{"formula": "Nb₂CN", "sg": "P3m1, no. 156", "case": "(112̄0)-oriented surface, film thickness 7.7 Å", "xc": "WC", "work function [eV]": 3.49}
{"formula": "CdSn4Te5", "sg": "I4/mmm", "case": "(110) surface, 9.4 Å film", "xc": "GGA-PBEsol", "work function [eV]": 4.08}
{"formula": "A15 tungsten", "case": "(311)-oriented surface, film thickness 5.9 Å", "xc": "HSE03", "work function [eV]": 4.45, "measured": "W (bcc, Im-3m): work function = 4.5 eV (single crystal, (311) face, probe-hole field emission microscopy)"}
{"formula": "Pd₃Ag₂Sn", "sg": "P2/m, no. 10", "case": "(001)-oriented surface, film thickness 20.8 Å", "xc": "r²SCAN+SOC", "work function [eV]": 4.70}
{"formula": "TiV₅W₆", "sg": "Immm, no. 71", "case": "(001)-oriented surface, film thickness 6.5 Å", "xc": "HSE06", "work function [eV]": 5.05}
{"formula": "In₃Se₄", "case": "free-standing 2D crystal", "xc": "r²SCAN", "work function [eV]": 5.11}
{"formula": "tantalum diboride", "sg": "I4₁/amd, no. 141", "case": "(110)-oriented surface, film thickness 11.2 Å", "xc": "N12", "work function [eV]": 3.97, "measured": "TaB2 (P6/mmm): work function = 4.09 eV (298 K)"}
{"formula": "ZrRhCuIn", "case": "thin (110)-oriented layer, ~9 Å thick, outermost Cu replaced by Ag", "xc": "GGA-PBEsol", "work function [eV]": 4.15}
{"formula": "Nb₃N", "sg": "Pnma, no. 62", "case": "(100)-oriented surface, film thickness 13.7 Å", "xc": "HSE06", "work function [eV]": 3.58}
{"formula": "Cu₃In", "sg": "P6₃/mmc, no. 194", "case": "(0001)-oriented surface, film thickness 6.4 Å", "xc": "PBEsol+D3(BJ)", "work function [eV]": 4.61}
{"formula": "Ti₃In₃Al₂", "case": "thin (101̄0)-oriented layer, about 13 Å thick, orientation given in the ordered crystal's axes, with tin in place of the outermost aluminum", "xc": "HSE06", "work function [eV]": 4.04}
{"formula": "Mn2FeSn", "sg": "F-43m", "case": "(110) surface, 4.2 Å film", "xc": "HSE06", "remark": "doubtful", "work function [eV]": 4.23}
{"formula": "Hf2Zr3N4", "sg": "P-3m1", "case": "(10-10) surface, 8.3 Å film", "xc": "r²SCAN+SOC", "work function [eV]": 3.59}
{"formula": "Be₂Hf", "sg": "P6/mmm, no. 191", "case": "(112̄0)-oriented surface, film thickness 3.8 Å", "xc": "GGA-PBEsol", "work function [eV]": 4.31}
{"formula": "ordered Ta₀.₅Nb₀.₅Mo", "sg": "Cmm2, no. 35", "case": "(010)-oriented surface, film thickness 6.9 Å", "xc": "BEEF-vdW", "work function [eV]": 4.84}
{"formula": "Fe₆Ga", "sg": "R3̄m, no. 166", "case": "(0001)-oriented surface, film thickness 11.4 Å", "xc": "HSE06", "remark": "doubtful: the cells may be in different spin or electronic states, so their differences needn't come from the stated change", "work function [eV]": 3.62}
{"formula": "Y2Sb", "sg": "P4/nmm", "case": "(100) surface, 6.6 Å film", "xc": "r²SCAN+SOC", "work function [eV]": 3.19}
{"formula": "LaSc₂Al₃", "sg": "P4/mmm, no. 123", "case": "(110)-oriented surface, film thickness 4.9 Å", "xc": "GGA-PBEsol", "work function [eV]": 3.16}
{"formula": "Rh₄NiSi₂", "sg": "R3̄m, no. 166", "case": "(0001)-oriented surface, film thickness 13.1 Å", "xc": "HSE06", "remark": "doubtful", "work function [eV]": 4.45}
{"formula": "ordered W₀.₆₂₅Mo₀.₃₇₅", "sg": "R32, no. 155", "case": "(101̄0)-oriented surface, film thickness 4.1 Å", "xc": "optB88-vdW", "work function [eV]": 3.99}
{"formula": "Ge₂Te₃", "sg": "R3̄m, no. 166", "case": "free-standing 2D crystal, 1 layer thick", "xc": "TM", "work function [eV]": 4.85}
{"formula": "dititanium carbide", "case": "thin (100)-oriented layer, ~10 Å thick, outermost Ti replaced by Ta", "xc": "r²SCAN", "work function [eV]": 3.54}
{"formula": "BaIr₄Si₄", "sg": "I4/m, no. 87", "case": "(001)-oriented surface, film thickness 4.1 Å", "xc": "HSE06", "work function [eV]": 4.16}
{"formula": "HfZr₃Nb", "sg": "P1̄, no. 2", "case": "(010)-oriented surface, film thickness 7.0 Å", "xc": "r²SCAN", "work function [eV]": 3.75}